Compound & Symmetry & Functional & Result \\
\hline
tetragonal C2 Ca1 Ir1 Ru1 & I-4m2 & r²SCAN & plasma frequency 3.89 eV; root mean square (RMS) electron velocity on the Fermi surface 4.54 ×10⁵ m/s; ρ0 × λ 16.3 ×10⁻¹⁶ Ω m²; minimum plasma frequency 3.67 eV; maximum Drude plasma frequency 3.99 eV; resistivity scaling figure of merit ρλ for the best axis 15.5 ×10⁻¹⁶ Ω m² \\
Y8Ge3AsTe3 & R-3m & r²SCAN+rVV10 & plasma frequency 2.15 eV; root mean square (RMS) electron velocity on the Fermi surface 4.18 ×10⁵ m/s; ρ0 × λ 47.7 ×10⁻¹⁶ Ω m²; minimum plasma frequency 1.95 eV; maximum Drude plasma frequency 2.25 eV; resistivity scaling figure of merit ρλ for the best axis 44.1 ×10⁻¹⁶ Ω m² \\
La5Si2Sb & I4/mcm & r²SCAN & plasma frequency 1.98 eV; root mean square (RMS) electron velocity on the Fermi surface 2.68 ×10⁵ m/s; ρ0 × λ 35.7 ×10⁻¹⁶ Ω m²; minimum plasma frequency 1.95 eV; maximum Drude plasma frequency 2.03 eV; resistivity scaling figure of merit ρλ for the best axis 32.2 ×10⁻¹⁶ Ω m² \\
WTeS & F-43m & r²SCAN & plasma frequency 2.04 eV; root mean square (RMS) electron velocity on the Fermi surface 2.40 ×10⁵ m/s; ρ0 × λ 30.4 ×10⁻¹⁶ Ω m²; current spin polarisation P 50 % \\
NiPtCu & I4mm & r²SCAN & plasma frequency 6.20 eV; root mean square (RMS) electron velocity on the Fermi surface 4.62 ×10⁵ m/s; ρ0 × λ 7.38 ×10⁻¹⁶ Ω m²; minimum plasma frequency 5.95 eV; maximum Drude plasma frequency 6.32 eV; resistivity scaling figure of merit ρλ for the best axis 6.92 ×10⁻¹⁶ Ω m² \\
tetragonal Cu1 Mn1 Zr6 & I4/mmm & r²SCAN & plasma frequency 3.60 eV; root mean square (RMS) electron velocity on the Fermi surface 3.59 ×10⁵ m/s; ρ0 × λ 14.3 ×10⁻¹⁶ Ω m²; minimum plasma frequency 3.03 eV; maximum Drude plasma frequency 3.86 eV; resistivity scaling figure of merit ρλ for the best axis 12.6 ×10⁻¹⁶ Ω m² \\
Ti5TaC4 & C2/m & r²SCAN & plasma frequency 2.15 eV; root mean square (RMS) electron velocity on the Fermi surface 2.43 ×10⁵ m/s; ρ0 × λ 29.1 ×10⁻¹⁶ Ω m²; minimum plasma frequency 1.84 eV; maximum Drude plasma frequency 2.56 eV; resistivity scaling figure of merit ρλ for the best axis 21.0 ×10⁻¹⁶ Ω m² \\
tetragonal Ga2 Mn1 Ti5 & I4/mmm & r²SCAN & plasma frequency 2.91 eV; root mean square (RMS) electron velocity on the Fermi surface 3.30 ×10⁵ m/s; ρ0 × λ 19.6 ×10⁻¹⁶ Ω m²; minimum plasma frequency 2.32 eV; maximum Drude plasma frequency 3.17 eV; resistivity scaling figure of merit ρλ for the best axis 16.8 ×10⁻¹⁶ Ω m² \\
Nb2V4Ge3C3 & C2/c & r²SCAN & plasma frequency 3.36 eV; root mean square (RMS) electron velocity on the Fermi surface 3.26 ×10⁵ m/s; ρ0 × λ 15.8 ×10⁻¹⁶ Ω m²; minimum plasma frequency 2.78 eV; maximum Drude plasma frequency 3.62 eV; resistivity scaling figure of merit ρλ for the best axis 13.8 ×10⁻¹⁶ Ω m² \\
orthorhombic Hf1 Rh1 & Pnma & r²SCAN & plasma frequency 3.18 eV; root mean square (RMS) electron velocity on the Fermi surface 4.32 ×10⁵ m/s; ρ0 × λ 22.7 ×10⁻¹⁶ Ω m²; minimum plasma frequency 2.62 eV; maximum Drude plasma frequency 3.69 eV; resistivity scaling figure of merit ρλ for the best axis 17.7 ×10⁻¹⁶ Ω m² \\
Ni5SiSb & P4/mmm & r²SCAN & plasma frequency 3.80 eV; root mean square (RMS) electron velocity on the Fermi surface 3.84 ×10⁵ m/s; ρ0 × λ 14.0 ×10⁻¹⁶ Ω m²; minimum plasma frequency 3.77 eV; maximum Drude plasma frequency 3.81 eV; resistivity scaling figure of merit ρλ for the best axis 14.0 ×10⁻¹⁶ Ω m² \\
tetragonal Cr1 Ir2 Ta1 & I4/mmm & r²SCAN & plasma frequency 3.43 eV; root mean square (RMS) electron velocity on the Fermi surface 3.12 ×10⁵ m/s; ρ0 × λ 14.8 ×10⁻¹⁶ Ω m²; minimum plasma frequency 3.11 eV; maximum Drude plasma frequency 3.58 eV; resistivity scaling figure of merit ρλ for the best axis 13.9 ×10⁻¹⁶ Ω m² \\